When gaseous In(OAc)3 is calculated with PBE0-D3(BJ), the shortest In-O distance (centre to ligand) is 2.193 Å, the longest In-O distance (centre to ligand) is 2.196 Å, the intrinsic atomic orbital charge on the central In is 1.41 e and the Bader charge on the central In is 1.98 e.